First-principles data

Task: estimate the HSEsol result for a Cu-for-Cr substitution in CrInPt6 (P4/mmm, No. 123) (on 1 of 4 sublattice sites).
Answer: density of states within about 0.4 eV of the Fermi level 0.601 states/eV per atom, spin polarisation near the Fermi level 9.90 % and largest spin moment on one atom 3.337 μB

Q: What does PET-MAD-S 1.6 (machine-learned potential) give for a Ga-for-Si substitution in SiW2 (Fddd, No. 70) (on 1 of 12 sublattice sites)?
A: The substitution energy is 1.29 eV.

Task: estimate the r2SCAN meta-GGA result for a neutral Ca vacancy in a sheet of CaPS3 (40-atom cell).
Answer: net spin moment of the cell 2 μB and largest spin moment on one atom 0.208 μB

Task: estimate the r²SCAN+D3(BJ)-ATM result for F8Ge2V (C2/m, No. 12).
Answer: largest spin moment on one atom 0.835 μB

Task: estimate the DFT (PBEsol) result for As2HfMn (P-3m1, No. 164).
Answer: density of states within about 0.4 eV of the Fermi level 0.502 states/eV per atom, spin polarisation near the Fermi level -10.89 % and largest spin moment on one atom 3.191 μB

Q: What does SOGGA give for neutral Al on the In site in AlIn2La6 (P31m, No. 157) (27-atom supercell, elemental reference states)?
A: The defect formation energy is 0.46 eV.

Q: What does vdW-DF-cx give for a (110)-oriented Al2CuNi3 surface (P4/mmm, No. 123) (slab thickness = 8.2 Å)?
A: The density of states within about 0.2 eV of the Fermi level is 0.510 states/eV per atom.

Task: estimate the r2SCAN meta-GGA result for a Bi-for-S substitution in a sheet of TaS2 (tantalum disulphide) (on 1 of 24 sublattice sites) (remark: doubtful).
Answer: substitution energy 2.22 eV

Task: estimate the BEEF-vdW result for a F-for-O substitution in O6OsSr2Ti (Fm-3m, No. 225) (on 1 of 18 sublattice sites) (remark: doubtful: it includes the strain energy of another functional's geometry).
Answer: substitution energy -0.49 eV

Q: What does DFT-LDA give for Ca3SiN3 (R-3)?
A: The volume is 14.7 Å³ per atom.

Q: What does HSE06 hybrid DFT give for MoNbS2Se2 (Imm2, No. 44)?
A: The density of states within about 0.4 eV of the Fermi level is 0.267 states/eV per atom.

Q: What does PET-OMAD-S (machine-learned potential) give for HgPb2S5Sn2 (Cm, No. 8)?
A: The shear modulus (Hill average) is 19.78 GPa, the Young's modulus (Hill average) is 50.59 GPa, the Poisson's ratio (Hill average) is 0.279, the longitudinal speed of sound in a polycrystal is 3.063 km/s, the transverse speed of sound in a polycrystal is 1.695 km/s and the elastic Debye temperature is 193.8 K.

Task: estimate the rSCAN result for Ca3SeC3 (P-6m2).
Answer: median energy of the optical transitions 5.650 eV

Task: estimate the DFT (PBEsol) result for MgPd9Zr2 (P4/mmm, No. 123).
Answer: density of states within about 0.4 eV of the Fermi level 0.540 states/eV per atom

Q: What does DFT (PBEsol) give for the (010) surface of CoFe (Cmme) (4.0 Å film)?
A: The theoretical band gap is 0.00 eV.
In experiments on bulk CoFe (phase not stated), the band gap is 0 eV (metallic, no gap).

Q: What does DFT (PBEsol) give for a N-for-O substitution (site 7 of 8) in Hf2O8TiZr (Pm, No. 6) (12.5% N substitution)?
A: The net spin moment of the cell is 1 μB and the largest spin moment on one atom is 0.348 μB.